Within HSE06+D3, C16H22Br6F2N2Pb (P-1) is found to have a calculated band gap of 2.15 eV.
Within BEEF-vdW, RhRu7 (Fm-3m) is found to have a density of states within about 0.2 eV of the Fermi energy of 1.101 states/eV per atom.
CeZnGe (P63/mmc) was studied in PBEsol+SOC, where its density of states within about 0.2 eV of the Fermi energy equals 2.881 states/eV per atom, its largest local magnetic moment (spin contribution) equals 0.474 μB and its maximum absolute local orbital moment equals 0.458 μB.
Ti6W5Al (Immm) (-3% uniaxial strain along [100]) was studied in DFT-r2SCAN, where its volume per atom equals 15.9 Å^3/atom.